Relaxed structures from a DFT study of Ca on Zn's site in MgZn3Se4 (P-43m)

They can include metastable forms and reference structures, such as a clean host or a free molecule. Learned potentials proposed many of the starting structures, and made any amorphous part.

A periodic cell (CaMg6Se24Zn17), relaxed in r2SCAN with forces of up to 0.10 eV/Å left:
48
Lattice="-5.7376 -5.7376 5.7376 -5.7376 5.7376 5.7376 -5.7376 0 -11.4751" pbc="T T T"
Se -10.051 -1.498 -7.151
Se -7.369 1.294 -7.049
Zn -8.561 -2.883 -5.763
Mg -5.743 -0.051 -5.676
Zn -8.665 2.845 -5.694
Se -9.859 -4.444 -4.412
Se -7.226 -1.49 -4.223
Se -10.038 1.464 -4.227
Ca -11.466 -2.841 -2.854
Zn -2.884 -0.011 -2.857
Zn -11.481 2.889 -2.864
Zn -5.748 -2.858 -2.821
Zn -8.546 0.067 -2.845
Se -7.22 -4.271 -1.456
Se -12.932 1.469 -1.505
Se -7.162 1.531 -1.459
Se -10.009 4.282 -1.463
Se -4.292 -1.443 -1.439
Se -9.831 -1.281 -1.27
Mg -5.762 0.019 0.019
Zn -8.607 2.884 0.001
Zn -8.543 -2.861 0.071
Mg -11.48 0.082 0.059
Se -12.912 -1.501 1.437
Se -9.992 -4.277 1.465
Se -1.485 -1.458 1.478
Se -7.188 -1.438 1.532
Se -10.007 1.53 1.506
Se -4.275 1.467 1.474
Se -7.213 4.291 1.465
Zn -11.447 -2.863 2.838
Zn -5.745 2.883 2.842
Zn -5.778 -2.865 2.926
Zn -14.284 -0.064 2.869
Zn -2.944 -0.064 2.884
Zn -8.622 0.034 2.878
Se -10.045 -1.435 4.236
Se -7.232 1.535 4.246
Se -4.264 4.245 4.243
Se -7.243 -4.279 4.292
Zn -8.684 -2.86 5.693
Mg -11.485 0.015 5.743
Mg -5.765 0.082 5.693
Mg -5.751 5.687 5.693
Zn -8.63 2.888 5.754
Se -7.392 -1.287 7.039
Se -10.073 1.529 7.212
Zn -8.674 0.057 8.598

A periodic cell (CaMg6Se24Zn17, charge +2), relaxed in r2SCAN:
48
Lattice="-5.7376 -5.7376 5.7376 -5.7376 5.7376 5.7376 -5.7376 0 -11.4751" pbc="T T T"
Se -7.579 1.125 -6.893
Zn -8.631 -2.605 -5.874
Mg -11.335 -0.021 -5.847
Mg -5.857 -0.149 -5.573
Zn -8.743 2.812 -5.595
Se -10.568 -3.744 -4.692
Se -12.376 -2.112 -4.598
Se -10.124 1.435 -4.157
Se -7.31 -1.573 -4.12
Zn -2.974 -0.098 -3.044
Zn -11.545 2.892 -2.861
Zn -5.725 -2.885 -2.778
Zn -8.533 0.114 -2.846
Zn -14.669 0.372 -2.523
Ca -11.327 -3.053 -2.098
Se -15.705 -1.493 -1.473
Se -4.271 -1.447 -1.466
Se -7.124 1.567 -1.508
Se -7.237 -4.279 -1.41
Se -12.965 1.541 -1.36
Se -10.09 4.245 -1.407
Se -9.758 -1.099 -1.147
Mg -5.721 0.053 -0.027
Zn -8.592 2.812 -0.006
Zn -8.537 -2.793 0.107
Mg -11.472 0.159 0.179
Se -10.063 -4.253 1.356
Se -12.954 -1.483 1.445
Se -4.235 1.556 1.388
Se -7.199 4.234 1.408
Se -7.122 -1.419 1.487
Se -9.958 1.551 1.585
Zn -2.917 0.023 2.697
Zn -5.742 -2.92 2.771
Zn -11.378 -2.831 2.849
Zn -5.742 2.869 2.814
Zn -8.524 0.031 2.869
Zn -14.026 -0.39 3.26
Se -7.264 -4.387 3.988
Se -4.287 -1.45 4.029
Se -9.914 -1.44 4.241
Se -7.135 1.481 4.288
Zn -8.577 -3.043 5.495
Mg -5.896 5.682 5.55
Mg -11.432 -0.05 5.737
Zn -8.546 2.914 5.679
Se -9.943 1.462 7.12
Se -7.184 4.289 7.178

A periodic cell (CaMg6Se24Zn17, charge -2), relaxed in r2SCAN:
48
Lattice="-5.7376 -5.7376 5.7376 -5.7376 5.7376 5.7376 -5.7376 0 -11.4751" pbc="T T T"
Se -7.379 1.18 -7.047
Zn -8.611 -2.802 -5.734
Mg -5.768 -0.084 -5.649
Se -9.895 -4.393 -4.378
Se -9.962 1.547 -4.278
Se -7.252 -1.476 -4.157
Zn -2.895 -0.025 -2.851
Zn -8.65 0.115 -2.861
Zn -11.434 2.886 -2.946
Ca -11.593 -2.774 -2.816
Zn -5.741 2.855 -2.834
Zn -13.7 -0.552 -2.299
Se -4.32 -1.465 -1.467
Se -12.917 1.666 -1.471
Se -10.03 4.295 -1.451
Se -7.207 -4.275 -1.396
Se -7.193 1.495 -1.416
Se -9.79 -1.318 -1.266
Zn -13.682 -2.254 -0.623
Mg -11.669 -0.081 -0.096
Mg -5.769 -0.012 0.027
Zn -8.694 2.841 -0.003
Zn -8.538 -2.86 0.096
Se -1.517 -1.462 1.433
Se -10.111 1.439 1.44
Se -7.294 4.282 1.413
Se -10.024 -4.275 1.484
Se -4.295 1.472 1.47
Se -12.937 -1.476 1.621
Se -7.198 -1.445 1.559
Zn -5.852 2.878 2.813
Zn -5.73 -2.925 2.859
Zn -2.957 -0.112 2.864
Zn -14.33 -0.004 2.932
Zn -8.685 0.026 2.862
Zn -11.506 2.83 2.894
Se -7.307 1.519 4.221
Se -4.488 4.24 4.209
Se -7.271 -4.266 4.273
Se -4.377 -1.478 4.309
Se -10.085 -1.433 4.26
Zn -8.69 -2.848 5.683
Mg -5.708 0.194 5.703
Mg -5.773 5.719 5.704
Mg -11.444 0.051 5.834
Zn -8.716 2.839 5.784
Se -7.363 -1.251 6.897
Se -9.989 1.46 7.29

A periodic cell (CaMg6Se24Zn17, charge -1, net moment 1 μB), relaxed in r2SCAN with forces of up to 0.22 eV/Å left:
48
Lattice="-5.7376 -5.7376 5.7376 -5.7376 5.7376 5.7376 -5.7376 0 -11.4751" pbc="T T T"
Se -7.422 1.033 -7.056
Zn -8.296 3.085 -5.962
Mg -11.406 0.126 -5.765
Zn -8.594 -2.903 -5.73
Mg -11.464 5.718 -5.741
Mg -5.738 -0.123 -5.645
Se -9.965 -4.332 -4.29
Se -9.902 1.611 -4.35
Se -7.236 -1.525 -4.188
Zn -2.897 -0.002 -2.88
Zn -8.564 0.127 -2.918
Zn -11.445 2.838 -2.903
Ca -11.696 -2.765 -2.602
Se -4.292 -1.457 -1.47
Se -12.941 1.484 -1.499
Se -10.023 4.245 -1.451
Se -7.216 -4.23 -1.385
Se -7.151 1.514 -1.45
Se -9.774 -1.24 -1.311
Mg -11.564 -0.055 0.002
Mg -5.743 0.008 0.019
Zn -8.633 2.848 -0.007
Zn -8.554 -2.802 0.081
Se -7.248 4.28 1.44
Se -10.022 -4.252 1.459
Se -10.055 1.47 1.466
Se -4.254 1.458 1.48
Se -12.932 -1.407 1.634
Se -7.181 -1.425 1.552
Zn -2.967 -0.213 2.83
Zn -5.763 2.895 2.82
Zn -5.8 -2.91 2.912
Zn -11.443 -2.833 2.893
Zn -8.636 0.043 2.872
Zn -11.486 2.84 2.908
Zn -14.349 0.03 2.961
Se -7.21 1.508 4.225
Se -7.257 -4.304 4.293
Se -4.361 -1.561 4.318
Se -10.013 -1.431 4.273
Zn -8.643 -2.853 5.712
Zn -8.621 2.86 5.703
Mg -11.483 0.007 5.756
Se -7.339 -1.256 7
Se -10.056 1.523 7.199
Se -7.207 4.213 7.159
Zn -8.65 0.043 8.592
Se -10.062 -1.443 9.934

A periodic cell (CaMg12Se48Zn35), relaxed in r2SCAN:
96
Lattice="5.7376 11.4751 5.7376 5.7376 5.7376 -11.4751 -5.7376 11.4751 -5.7376" pbc="T T T"
Se 4.241 12.971 -12.969
Se 1.463 15.756 -12.95
Zn 2.862 14.355 -11.483
Mg 5.738 17.217 -11.469
Mg -0.006 17.162 -11.415
Zn 2.928 20.092 -11.421
Se 4.094 10.167 -10.169
Se 1.434 12.985 -10.03
Se -1.499 15.718 -9.978
Se 4.276 15.74 -10.011
Se 1.479 18.684 -10.007
Se 4.302 21.499 -9.969
Ca 5.745 8.592 -8.598
Zn 2.803 11.532 -8.611
Zn 5.733 14.337 -8.605
Zn 0.004 14.358 -8.608
Zn 2.875 17.205 -8.614
Zn 0.002 20.079 -8.606
Zn 5.731 20.061 -8.609
Zn 2.875 22.965 -8.596
Zn 5.731 25.826 -8.614
Se 1.468 9.989 -7.215
Se -1.424 12.921 -7.244
Se 4.265 12.939 -7.202
Se 1.478 15.745 -7.207
Se 7.202 15.74 -7.208
Se 4.275 18.663 -7.211
Se 9.994 18.672 -7.209
Se 1.477 21.481 -7.212
Se 7.168 21.488 -7.248
Se 4.272 24.435 -7.201
Se 4.082 7.034 -7.031
Se 7.383 10.188 -7.039
Zn -2.805 14.332 -5.797
Zn 2.88 20.07 -5.758
Zn 8.54 20.08 -5.797
Zn 2.797 8.594 -5.667
Mg 0.015 11.467 -5.741
Mg 5.743 11.533 -5.671
Zn 2.867 14.341 -5.735
Zn 8.608 14.358 -5.735
Mg 0.003 17.203 -5.74
Mg 5.738 17.202 -5.735
Mg 5.735 22.954 -5.748
Se -4.091 12.77 -4.442
Se -1.435 9.971 -4.294
Se 4.262 10.007 -4.262
Se 1.467 12.944 -4.265
Se -1.47 15.747 -4.264
Se 4.266 15.741 -4.27
Se 10.005 15.76 -4.267
Se 1.485 18.668 -4.293
Se 7.205 18.67 -4.273
Se 4.279 21.471 -4.292
Se 1.425 7.18 -4.218
Se 7.221 12.988 -4.23
Zn 2.861 5.727 -2.851
Zn -0.004 8.614 -2.854
Zn -2.805 11.416 -2.874
Zn 2.859 11.469 -2.859
Zn 0 14.345 -2.869
Zn 5.703 14.337 -2.852
Zn 8.534 17.146 -2.854
Zn 2.863 17.204 -2.875
Zn -2.794 17.289 -2.853
Zn 0.035 20.082 -2.91
Zn 5.735 20.068 -2.882
Zn 2.886 22.946 -2.896
Se 1.458 4.255 -1.462
Se 4.274 7.204 -1.467
Se 1.464 10.008 -1.456
Se -1.465 12.947 -1.466
Se 4.255 12.93 -1.457
Se 1.466 15.747 -1.467
Se -1.41 18.741 -1.456
Se 4.273 18.664 -1.481
Se 1.505 21.454 -1.514
Se 7.15 15.708 -1.438
Mg 0.01 22.89 -0.068
Mg -0.006 5.791 -0.047
Zn 2.872 8.604 -0.004
Mg 5.739 11.465 -0.008
Zn 2.855 14.338 -0.003
Zn 8.588 14.33 0.007
Mg 0.006 17.217 0.001
Mg 5.715 17.21 0.018
Zn 2.876 20.062 -0.015
Se 1.476 7.207 1.471
Se 4.275 10.002 1.459
Se 1.471 12.935 1.47
Se 7.194 12.93 1.469
Se 4.252 15.731 1.472
Se 1.465 18.692 1.463
Zn 2.869 11.46 2.861
Zn 5.726 14.334 2.864
Zn 2.857 17.21 2.856

A periodic cell (CaMg6Se24Zn17), relaxed in HSE06 with forces of up to 0.12 eV/Å left:
48
Lattice="-5.7376 -5.7376 5.7376 -5.7376 5.7376 5.7376 -5.7376 0 -11.4751" pbc="T T T"
Se -10.056 -1.498 -7.15
Se -7.352 1.302 -7.054
Zn -8.563 -2.881 -5.763
Mg -5.745 -0.057 -5.677
Zn -8.668 2.85 -5.701
Se -9.872 -4.437 -4.411
Se -7.226 -1.491 -4.221
Se -10.043 1.461 -4.228
Ca -11.48 -2.831 -2.856
Zn -2.879 -0.005 -2.857
Zn -11.485 2.89 -2.863
Zn -5.75 -2.856 -2.815
Zn -8.551 0.065 -2.842
Se -12.924 1.462 -1.492
Se -7.16 1.527 -1.456
Se -10.011 4.283 -1.464
Se -7.223 -4.275 -1.45
Se -4.289 -1.438 -1.441
Se -9.848 -1.292 -1.283
Mg -5.758 0.016 0.019
Zn -8.606 2.889 0.001
Zn -8.547 -2.854 0.069
Mg -11.476 0.074 0.06
Se -12.917 -1.502 1.43
Se -9.998 -4.282 1.457
Se -1.485 -1.454 1.479
Se -7.186 -1.433 1.529
Se -10.011 1.532 1.504
Se -4.275 1.462 1.471
Se -7.209 4.297 1.463
Zn -11.448 -2.861 2.836
Zn -5.744 2.883 2.837
Zn -5.778 -2.866 2.921
Zn -14.287 -0.061 2.865
Zn -2.942 -0.06 2.889
Zn -8.62 0.036 2.879
Se -10.047 -1.432 4.237
Se -4.268 4.25 4.24
Se -7.234 -4.281 4.301
Se -7.225 1.533 4.251
Zn -8.682 -2.857 5.693
Mg -11.48 0.017 5.745
Mg -5.762 0.076 5.695
Mg -5.75 5.682 5.695
Zn -8.63 2.889 5.756
Se -7.371 -1.303 7.044
Se -10.069 1.521 7.215
Zn -8.671 0.058 8.596

A periodic cell (CaMg6Se24Zn17, charge +2), relaxed in HSE06 with forces of up to 0.19 eV/Å left:
48
Lattice="-5.7376 -5.7376 5.7376 -5.7376 5.7376 5.7376 -5.7376 0 -11.4751" pbc="T T T"
Se -7.332 1.376 -7.07
Zn -8.668 -2.639 -5.905
Mg -11.432 -0.095 -5.752
Zn -8.692 2.804 -5.681
Mg -6.052 -0.106 -5.486
Se -10.599 -3.768 -4.743
Se -12.316 -2.161 -4.41
Se -10.109 1.46 -4.224
Se -7.416 -1.595 -4.093
Zn -2.982 -0.066 -3.037
Zn -11.543 2.941 -2.944
Zn -5.764 -2.899 -2.825
Zn -8.658 0.1 -2.784
Ca -10.385 -3.952 -1.936
Se -15.73 -1.474 -1.48
Se -4.32 -1.443 -1.497
Se -7.205 1.575 -1.497
Se -7.306 -4.263 -1.395
Se -12.951 1.571 -1.413
Se -10.163 4.362 -1.407
Se -9.98 -1.301 -1.319
Mg -0.206 -0.044 -0.241
Mg -5.709 0.117 -0.055
Zn -8.654 2.858 0.018
Mg -11.517 0.082 0.074
Zn -8.562 -2.592 0.187
Se -10.067 -4.257 1.315
Se -12.92 -1.523 1.434
Se -1.492 -1.394 1.419
Se -4.229 1.585 1.374
Se -7.22 4.239 1.421
Se -7.107 -1.3 1.513
Se -10.033 1.503 1.512
Zn -5.726 -2.843 2.788
Zn -2.876 0.128 2.765
Zn -5.745 2.85 2.82
Zn -11.371 -2.861 2.865
Zn -8.583 0.087 2.912
Zn -13.906 -0.53 3.297
Se -7.283 -4.317 3.978
Se -4.287 -1.352 4.07
Se -9.939 -1.438 4.275
Se -7.146 1.481 4.319
Zn -8.462 -2.947 5.593
Zn -8.573 2.936 5.668
Mg -11.457 -0.04 5.756
Se -9.99 1.501 7.114
Zn -8.934 0.373 8.928

A periodic cell (CaMg6Se24Zn17, charge -2), relaxed in HSE06:
48
Lattice="-5.7376 -5.7376 5.7376 -5.7376 5.7376 5.7376 -5.7376 0 -11.4751" pbc="T T T"
Se -7.37 1.171 -7.044
Mg -11.44 0.201 -5.763
Zn -8.622 -2.8 -5.732
Mg -5.763 -0.094 -5.646
Se -9.916 -4.381 -4.37
Se -9.938 1.56 -4.305
Se -7.256 -1.472 -4.161
Zn -11.431 2.878 -2.962
Zn -2.895 -0.019 -2.856
Zn -8.659 0.119 -2.865
Ca -11.586 -2.768 -2.811
Zn -5.738 2.854 -2.826
Zn -13.698 -0.54 -2.305
Se -4.318 -1.457 -1.459
Se -12.914 1.673 -1.464
Se -10.04 4.289 -1.458
Se -7.205 -4.276 -1.4
Se -7.196 1.49 -1.413
Se -9.804 -1.323 -1.269
Zn -13.688 -2.266 -0.616
Mg -11.676 -0.086 -0.099
Mg -5.772 -0.014 0.028
Zn -8.693 2.847 -0.001
Zn -8.536 -2.854 0.098
Se -1.514 -1.457 1.427
Se -10.125 1.431 1.419
Se -7.28 4.291 1.41
Se -10.03 -4.274 1.477
Se -4.304 1.458 1.468
Se -12.944 -1.481 1.62
Se -7.196 -1.433 1.567
Zn -5.844 2.873 2.816
Zn -5.723 -2.931 2.854
Zn -2.965 -0.115 2.868
Zn -14.341 0.002 2.926
Zn -8.696 0.034 2.862
Zn -11.498 2.834 2.89
Se -7.299 1.507 4.231
Se -4.484 4.253 4.21
Se -7.261 -4.27 4.271
Se -4.394 -1.472 4.319
Se -10.082 -1.431 4.277
Zn -8.691 -2.863 5.689
Mg -5.773 5.723 5.705
Mg -11.438 0.059 5.835
Zn -8.716 2.831 5.788
Se -7.357 -1.254 6.891
Se -9.971 1.435 7.3

A periodic cell (CaMg6Se24Zn17, charge -1, net moment 1 μB), relaxed in HSE06 with forces of up to 0.16 eV/Å left:
48
Lattice="-5.7376 -5.7376 5.7376 -5.7376 5.7376 5.7376 -5.7376 0 -11.4751" pbc="T T T"
Se -7.399 1.048 -7.056
Zn -8.272 3.121 -5.991
Mg -11.4 0.13 -5.756
Zn -8.6 -2.907 -5.723
Mg -11.463 5.724 -5.729
Mg -5.736 -0.125 -5.643
Se -9.893 1.604 -4.362
Se -9.988 -4.32 -4.274
Se -7.237 -1.52 -4.195
Zn -2.904 0.001 -2.881
Zn -8.567 0.132 -2.921
Zn -11.432 2.835 -2.915
Ca -11.686 -2.774 -2.606
Se -4.295 -1.457 -1.463
Se -12.929 1.491 -1.497
Se -7.217 -4.248 -1.385
Se -7.147 1.502 -1.44
Se -10.029 4.245 -1.441
Se -9.793 -1.248 -1.323
Mg -11.575 -0.064 -0.008
Mg -5.741 0.004 0.019
Zn -8.636 2.838 -0.004
Zn -8.556 -2.804 0.07
Se -10.028 -4.248 1.45
Se -7.248 4.281 1.439
Se -7.177 -1.427 1.543
Se -10.073 1.464 1.459
Se -4.26 1.452 1.476
Se -12.927 -1.398 1.639
Zn -2.967 -0.201 2.836
Zn -5.763 2.89 2.822
Zn -5.798 -2.91 2.913
Zn -11.448 -2.838 2.9
Zn -8.637 0.045 2.863
Zn -11.493 2.841 2.91
Zn -14.368 0.031 2.959
Se -7.206 1.497 4.229
Se -7.252 -4.31 4.298
Se -4.363 -1.552 4.327
Se -10.011 -1.43 4.275
Zn -8.638 -2.854 5.719
Zn -8.62 2.856 5.706
Mg -11.484 0.001 5.756
Se -7.318 -1.265 7.01
Se -10.06 1.513 7.195
Se -7.207 4.223 7.16
Zn -8.641 0.042 8.597
Se -10.072 -1.43 9.936

A periodic cell (CaMg6Se24Zn17, charge +2), relaxed in DD-RSH-CAM with forces of up to 0.16 eV/Å left:
48
Lattice="-5.7376 -5.7376 5.7376 -5.7376 5.7376 5.7376 -5.7376 0 -11.4751" pbc="T T T"
Se -10.008 4.275 -7.196
Se -7.317 1.381 -7.078
Zn -8.682 -2.637 -5.893
Mg -11.436 -0.087 -5.756
Zn -8.691 2.807 -5.683
Mg -6.057 -0.115 -5.497
Se -10.639 -3.744 -4.72
Se -12.33 -2.119 -4.379
Se -10.114 1.448 -4.232
Se -7.404 -1.597 -4.093
Zn -2.979 -0.07 -3.042
Zn -11.541 2.929 -2.934
Zn -8.658 0.092 -2.792
Zn -14.645 0.345 -2.565
Ca -10.362 -3.969 -1.939
Se -4.326 -1.435 -1.492
Se -7.197 1.568 -1.501
Se -7.303 -4.266 -1.383
Se -12.953 1.564 -1.397
Se -10.169 4.365 -1.4
Se -9.996 -1.304 -1.325
Mg -0.208 -0.024 -0.228
Mg -5.706 0.123 -0.058
Zn -8.659 2.849 0.015
Mg -11.516 0.08 0.066
Zn -8.559 -2.583 0.187
Se -10.067 -4.272 1.287
Se -12.911 -1.518 1.419
Se -1.478 -1.392 1.417
Se -4.236 1.584 1.369
Se -7.211 4.239 1.411
Se -7.094 -1.287 1.506
Se -10.038 1.492 1.506
Zn -11.362 -2.872 2.844
Zn -5.727 -2.85 2.783
Zn -2.869 0.127 2.759
Zn -5.741 2.854 2.828
Zn -8.583 0.086 2.913
Zn -11.501 2.828 2.921
Zn -13.895 -0.541 3.302
Se -7.286 -4.314 3.986
Se -4.295 -1.347 4.074
Se -9.955 -1.431 4.273
Se -7.142 1.476 4.328
Zn -8.474 -2.927 5.599
Zn -8.573 2.941 5.667
Mg -11.459 -0.036 5.758
Se -9.982 1.486 7.106

A periodic cell (CaMg6Se24Zn17), relaxed in DD-RSH-CAM:
48
Lattice="-5.7376 -5.7376 5.7376 -5.7376 5.7376 5.7376 -5.7376 0 -11.4751" pbc="T T T"
Se -10.058 -1.489 -7.145
Se -7.346 1.294 -7.047
Zn -8.565 -2.881 -5.76
Mg -5.744 -0.057 -5.676
Zn -8.666 2.853 -5.701
Se -9.882 -4.442 -4.413
Se -7.221 -1.484 -4.227
Se -10.049 1.455 -4.237
Ca -11.477 -2.84 -2.855
Zn -2.88 -0.006 -2.858
Zn -11.483 2.89 -2.862
Zn -5.75 -2.855 -2.815
Zn -8.553 0.068 -2.844
Se -12.918 1.456 -1.484
Se -10.018 4.288 -1.456
Se -7.215 -4.28 -1.445
Se -4.296 -1.434 -1.434
Se -7.156 1.52 -1.446
Se -9.855 -1.287 -1.278
Mg -5.757 0.016 0.019
Zn -8.607 2.889 0.002
Zn -8.549 -2.857 0.068
Mg -11.474 0.074 0.06
Se -12.911 -1.492 1.426
Se -10.003 -4.289 1.454
Se -1.477 -1.451 1.473
Se -7.181 -1.428 1.52
Se -10.016 1.526 1.5
Se -4.281 1.458 1.465
Se -7.203 4.302 1.456
Zn -11.45 -2.862 2.837
Zn -5.744 2.883 2.835
Zn -5.777 -2.865 2.921
Zn -14.29 -0.058 2.867
Zn -2.941 -0.058 2.886
Zn -8.618 0.037 2.879
Se -10.052 -1.426 4.243
Se -4.274 4.255 4.246
Se -7.228 -4.288 4.303
Se -7.22 1.527 4.257
Zn -8.681 -2.859 5.691
Mg -11.481 0.016 5.743
Mg -5.761 0.075 5.695
Mg -5.751 5.682 5.695
Zn -8.629 2.889 5.755
Se -7.369 -1.295 7.038
Se -10.074 1.515 7.205
Zn -8.674 0.063 8.598

A periodic cell (CaMg6Se24Zn17, charge -2), relaxed in DD-RSH-CAM:
48
Lattice="-5.7376 -5.7376 5.7376 -5.7376 5.7376 5.7376 -5.7376 0 -11.4751" pbc="T T T"
Se -7.355 1.165 -7.049
Zn -8.62 -2.789 -5.734
Mg -5.765 -0.099 -5.647
Se -9.92 -4.383 -4.379
Se -9.93 1.578 -4.341
Se -7.249 -1.465 -4.158
Zn -11.422 2.89 -2.972
Zn -2.897 -0.025 -2.855
Zn -8.657 0.136 -2.878
Ca -11.596 -2.766 -2.8
Zn -5.741 2.849 -2.825
Zn -13.732 -0.514 -2.316
Se -12.902 1.684 -1.462
Se -7.192 -4.281 -1.382
Se -4.323 -1.465 -1.45
Se -7.187 1.476 -1.403
Se -10.04 4.297 -1.448
Se -9.803 -1.307 -1.273
Zn -13.729 -2.285 -0.587
Mg -11.684 -0.09 -0.108
Mg -5.769 -0.02 0.029
Mg -0.045 -0.009 -0.031
Zn -8.693 2.839 -0.003
Zn -8.54 -2.853 0.095
Se -1.512 -1.454 1.419
Se -10.127 1.417 1.416
Se -7.28 4.292 1.399
Se -10.035 -4.285 1.473
Se -4.301 1.452 1.462
Se -12.938 -1.464 1.627
Se -7.184 -1.438 1.558
Zn -5.841 2.873 2.807
Zn -5.719 -2.942 2.86
Zn -2.962 -0.116 2.87
Zn -14.342 0.013 2.934
Zn -8.693 0.026 2.861
Zn -11.498 2.828 2.891
Se -7.296 1.508 4.225
Se -4.5 4.262 4.219
Se -7.265 -4.276 4.273
Se -4.401 -1.466 4.321
Se -10.091 -1.427 4.282
Zn -8.687 -2.857 5.692
Mg -5.705 0.205 5.705
Mg -11.433 0.055 5.842
Zn -8.709 2.82 5.793
Se -7.334 -1.254 6.891
Se -9.958 1.41 7.313

A periodic cell (CaMg6Se24Zn17, charge -1, net moment 1 μB), relaxed in DD-RSH-CAM with forces of up to 0.10 eV/Å left:
48
Lattice="-5.7376 -5.7376 5.7376 -5.7376 5.7376 5.7376 -5.7376 0 -11.4751" pbc="T T T"
Se -7.388 1.055 -7.044
Zn -8.264 3.149 -6.011
Mg -11.397 0.138 -5.756
Zn -8.597 -2.892 -5.723
Mg -11.476 5.727 -5.725
Mg -5.737 -0.131 -5.641
Se -9.892 1.616 -4.38
Se -9.993 -4.323 -4.287
Se -7.23 -1.515 -4.19
Zn -2.906 -0.001 -2.883
Zn -8.57 0.145 -2.932
Zn -11.429 2.839 -2.917
Ca -11.676 -2.767 -2.616
Se -4.301 -1.456 -1.459
Se -12.927 1.497 -1.488
Se -7.211 -4.26 -1.379
Se -7.142 1.49 -1.43
Se -10.03 4.245 -1.432
Se -9.788 -1.239 -1.323
Mg -11.591 -0.081 -0.025
Mg -5.736 0.001 0.021
Zn -8.637 2.827 0.001
Zn -8.558 -2.808 0.068
Se -10.037 -4.257 1.445
Se -10.085 1.444 1.445
Se -7.243 4.28 1.435
Se -7.17 -1.423 1.534
Se -4.262 1.45 1.476
Se -12.93 -1.396 1.64
Zn -2.967 -0.192 2.842
Zn -5.764 2.887 2.827
Zn -5.794 -2.913 2.91
Zn -11.451 -2.844 2.904
Zn -8.641 0.044 2.859
Zn -11.49 2.829 2.911
Zn -14.38 0.035 2.961
Se -7.205 1.489 4.234
Se -7.25 -4.315 4.299
Se -4.371 -1.54 4.332
Se -10.017 -1.425 4.285
Zn -8.634 -2.853 5.72
Zn -8.621 2.853 5.708
Mg -11.483 -0.002 5.762
Se -7.304 -1.259 7.001
Se -10.055 1.498 7.195
Se -7.205 4.229 7.158
Zn -8.627 0.029 8.612
Se -10.091 -1.421 9.951
